Simulation summary

compound  symmetry  system  theory  remark  core-level Zr 3d binding-energy shift (relative to the perfect crystal) [eV]  initial-state part of the Zr 3d shift (relative to the perfect crystal) [eV]  final-state (screening) part of the Zr 3d shift (relative to the perfect crystal) [eV]
monoclinic ZrO2  P21/c  F on O's site next to Ge on Zr's site, charge +1, on the O site with 3 Zr at 2.05 to 2.16 Å, atom: Zr with 6 O at 2.04 to 2.25 Å and 1 F at 2.20 Å, 2.2 Å from the defect  r²SCAN ΔSCF  such values missed their lab check, which had only other elements  0.42  0.39  0.03